When an O atom (bonded to 2 In and 1 Ga; 3.08 Å from the defect) at an O vacancy (charge +2; the missing O was bonded to 1 In and 2 Ga; nearest metals Ga at 1.9 Å, In at 2.2 Å, Ga at 2.3 Å, Ga at 3.2 Å and Ga at 3.3 Å) in non-crystalline In-Ga oxide of metal composition In:Ga = 1:5 is calculated with LAK on r2SCAN geometries (remark: such values missed their lab check; a learned potential made the glass), the electric quadrupole coupling constant C_Q of the O-17 nucleus is 4.47 MHz.
We ran r2SCAN on an O atom (bonded to 2 Ga and 1 Zn; 2.94 Å from the defect) at an O vacancy holding two H (charge +2; as one H on metal and a hydroxyl; the missing O was bonded to 2 Ga and 1 Zn; nearest metals Ga at 1.8 Å, Ga at 1.9 Å, Zn at 3.2 Å, Ga at 3.4 Å and Ga at 3.5 Å) in non-crystalline Ga-Zn oxide of metal composition Ga:Zn = 2:1 (remark: such values missed their lab check; a learned potential made the glass) and found that its electric quadrupole coupling constant C_Q of the O-17 nucleus is 5.47 MHz and its ηQ is 0.72.
We ran r2SCAN on an O atom (bonded to 2 In and 1 Ga; 1.91 Å from the defect) at interstitial H (charge -1; as a hydroxyl; nearest metals In at 2.4 Å, In at 2.7 Å, In at 2.8 Å, Ga at 2.9 Å and In at 3.4 Å) in In-Ga-Zn oxide (amorphous, 10:1:1 metal atomic ratio) (remark: such values missed their lab check; a learned potential made the glass; the structure isn't a minimum in HSE06; it may ionize in a larger cell; metals trap two of the electrons, and in HSE06 such forms are almost never as stable as charge +1; includes a lasting rearrangement of the glass) and found that its electric quadrupole coupling constant C_Q of the O-17 nucleus is 5.33 MHz and its ηQ is 0.41.
We ran LAK on r2SCAN geometries on an O atom (bonded to 1 In, 1 Ga and 1 Zn; 3.22 Å from the defect) at an O vacancy holding two H (charge 0; as two H on metals; the missing O was bonded to 3 In and 1 Zn; nearest metals In at 2.2 Å, Zn at 2.2 Å, In at 2.3 Å, In at 2.5 Å and Ga at 3.2 Å) in In-Ga-Zn oxide (amorphous, 4:1:1 metal atomic ratio) (remark: such values missed their lab check; a learned potential made the glass) and found that its electric quadrupole coupling constant C_Q of the O-17 nucleus is 4.77 MHz.
We ran r2SCAN on an O atom (bonded to 1 In and 2 Ga; 2.86 Å from the defect) at interstitial H (charge +1; as a hydroxyl; nearest metals Ga at 2.5 Å, In at 2.6 Å, In at 2.9 Å, Ga at 3.1 Å and Ga at 3.2 Å) in amorphous In-Ga oxide (In:Ga = 1:1) (remark: such values missed their lab check; a learned potential made the glass) and found that its electric quadrupole coupling constant C_Q of the O-17 nucleus is 3.67 MHz and its ηQ is 0.61.
We ran LAK on r2SCAN geometries on an O atom (bonded to 5 Zn; 3.63 Å from the defect) at interstitial H (charge +1; as a hydroxyl; nearest metals Zn at 2.3 Å, Zn at 2.4 Å, Zn at 2.6 Å, Zn at 2.7 Å and Zn at 2.8 Å) in non-crystalline In-Zn oxide of metal composition In:Zn = 1:5 (remark: such values missed their lab check; a learned potential made the glass; includes a lasting rearrangement of the glass) and found that its electric quadrupole coupling constant C_Q of the O-17 nucleus is 1.95 MHz.
We ran HSE06 on r2SCAN geometries on an O atom (bonded to 2 Ga and 1 Zn at 1.80 to 2.11 Å) in non-crystalline Ga-Zn oxide of metal composition Ga:Zn = 5:1 (defect-free, melt-quenched sample 7) (remark: such values missed their lab check; a learned potential made the glass) and found that its electric quadrupole coupling constant C_Q of the O-17 nucleus is 4.83 MHz.
When an O atom (bonded to 3 In and 1 Ga at 2.08 to 2.22 Å) in In-Ga-Zn oxide (amorphous, 2:3:1 metal atomic ratio) (defect-free, melt-quenched sample 7) is calculated with HSE06 on r2SCAN geometries (remark: such values missed their lab check; a learned potential made the glass), the electric quadrupole coupling constant C_Q of the O-17 nucleus is -1.95 MHz.
When an O atom (bonded to 4 In; 3.70 Å from the defect) at an O vacancy holding one H (charge -1; as H on metal; the missing O was bonded to 3 In; nearest metals In at 1.9 Å, In at 2.0 Å, In at 2.7 Å, Zn at 3.0 Å and Zn at 3.1 Å) in non-crystalline In-Zn oxide of metal composition In:Zn = 2:1 is calculated with HSE06 on r2SCAN geometries (remark: such values missed their lab check; a learned potential made the glass; it may ionize in a larger cell; metals trap two of the electrons, and in HSE06 such forms are almost never as stable as charge +1), the electric quadrupole coupling constant C_Q of the O-17 nucleus is 2.64 MHz.
When an O atom (bonded to 1 In and 2 Ga; 3.29 Å from the defect) at an O vacancy (charge +2; the missing O was bonded to 1 In, 1 Ga and 1 Zn; nearest metals Zn at 1.9 Å, In at 2.2 Å, Zn at 2.5 Å, Ga at 3.1 Å and Zn at 3.4 Å) in melt-quenched amorphous InGaZnO4 (quench rate 270 K/ps) is calculated with HSE06 on r2SCAN geometries (remark: such values missed their lab check; a learned potential made the glass; includes a lasting rearrangement of the glass; the sign means little, as η is near 1), the electric quadrupole coupling constant C_Q of the O-17 nucleus is 4.74 MHz.
When an O atom (bonded to 2 In and 1 Ga; 3.32 Å from the defect) at interstitial H (charge -1; as H on metal; nearest metals In at 1.8 Å, In at 2.3 Å, Ga at 2.5 Å, In at 3.2 Å and Ga at 3.5 Å) in non-crystalline In-Ga oxide of metal composition In:Ga = 2:1 is calculated with r2SCAN (remark: such values missed their lab check; a learned potential made the glass; usually not the lowest form at this charge), the electric quadrupole coupling constant C_Q of the O-17 nucleus is 5.53 MHz and the ηQ is 0.19.
We ran HSE06 on r2SCAN geometries on an O atom (neighbours Zn at 1.97 Å (which has 3 O), Zn at 1.98 Å (4 O), Zn at 1.98 Å (3 O), Zn at 1.98 Å (4 O); 2.65 Å from the defect) at an O vacancy (charge 0; the missing O was bonded to 4 Zn; nearest metals Zn at 1.5 Å, Zn at 1.8 Å, Zn at 1.9 Å, Zn at 2.5 Å and Zn at 3.3 Å) in non-crystalline Ga-Zn oxide of metal composition Ga:Zn = 1:5 (remark: such values missed their lab check; a learned potential made the glass) and found that its electric quadrupole coupling constant C_Q of the O-17 nucleus is -3.79 MHz and its ηQ is 0.69.
We ran r2SCAN on an O atom (neighbours Zn at 1.97 Å (which has 4 O), In at 2.09 Å (4 O), In at 2.16 Å (6 O), Zn at 2.23 Å (4 O); 2.84 Å from the defect) at an O vacancy (charge 0; the missing O was bonded to 3 In; nearest metals In at 2.0 Å, In at 2.3 Å, In at 2.6 Å, Zn at 3.2 Å and Zn at 3.3 Å) in non-crystalline In-Zn oxide of metal composition In:Zn = 1:1 (remark: such values missed their lab check; a learned potential made the glass; it may ionize in a larger cell) and found that its electric quadrupole coupling constant C_Q of the O-17 nucleus is 3.14 MHz and its ηQ is 0.70.
We ran r2SCAN on an O atom (bonded to 3 Ga at 1.85 to 2.04 Å) in non-crystalline Ga-Zn oxide of metal composition Ga:Zn = 1:1 (defect-free, melt-quenched sample 7) (remark: such values missed their lab check; a learned potential made the glass) and found that its electric quadrupole coupling constant C_Q of the O-17 nucleus is 3.36 MHz and its ηQ is 0.23.
When an O atom (bonded to 2 Ga and 1 Zn; 3.05 Å from the defect) at an O vacancy (charge +2; the missing O was bonded to 3 Ga; nearest metals Ga at 2.3 Å, Ga at 2.3 Å, Ga at 2.9 Å, Zn at 3.0 Å and Ga at 3.0 Å) in amorphous In-Ga-Zn oxide (In:Ga:Zn = 1:4:1) is calculated with LAK on r2SCAN geometries (remark: such values missed their lab check; a learned potential made the glass; includes a lasting rearrangement of the glass), the electric quadrupole coupling constant C_Q of the O-17 nucleus is 4.25 MHz.